Simulation summary

formula & symmetry & case & experiment & method & remark & specific surface energy [J/m^2] \\
\hline
fcc nickel & - & (111) surface, 4.0 Å film & Ni (Fm-3m): mean surface energy 1.94 J/m² (at melting point, in vacuum, zero creep) & revPBE & doubtful: it includes the strain energy of another functional's geometry & 1.65 \\
InGaAlAs$_{3}$ & Imm2 & (010) surface, 6.2 Å film & - & DFT (LDA) & doubtful: it includes the strain energy of another functional's geometry & 0.82 \\
NiFe & P4/mmm & (110) surface, 6.9 Å film & - & DFT (PBE) & doubtful: it includes the strain energy of another functional's geometry & 2.45 \\
Tl2ClBr & R-3m & (11-20) surface, 9.1 Å film & - & DFT (PBE) & doubtful: it includes the strain energy of another functional's geometry & 0.09 \\
beta-trigermanium tetranitride & P6$_{3}$/m & (0001) surface, 6.2 Å film & - & MACE-MPA-0 (machine-learned potential) & - & 1.68 \\
SnSiC$_{2}$ & P3m1 & (11$\bar{2}$0) surface, 8.4 Å film & - & DFT (PBE) & - & 1.56 \\
brookite (titanium(IV) oxide) & - & (010) surface, 4.6 Å film & TiO2 (brookite, Pbca): mean surface energy 1 J/m² (calorimetry) & PET-MAD-S 1.6 (machine-learned potential) & - & 0.92 \\
InGaAlP$_{3}$ & P3m1 & (11$\bar{2}$0) surface, 5.9 Å film & - & PET-MAD-S 1.6 (machine-learned potential) & - & 0.87 \\
TaW & P2/m & (010) surface, 15.9 Å film & - & rev-vdW-DF2 & doubtful: it includes the strain energy of another functional's geometry & 3.16 \\
HfGeN$_{2}$O & Cc & (010) surface, 12.5 Å film & - & DFT (PBE) & - & 1.35 \\
SC16 gallium monoarsenide & - & (110) surface, 4.9 Å film & GaAs (F-43m): surface energy 0.73 J/m² (single crystal, (110) face, indentation bend fracture) & DFT (LDA) & doubtful: the cells may differ in a second way, such as a distortion that only some of them made, so their differences needn't come from the stated change & 0.74 \\
W$_{2}$MoN$_{3}$ & P$\bar{6}$2m & (10$\bar{1}$0) surface, 8.6 Å film & - & DFT (PBE) & - & 1.91 \\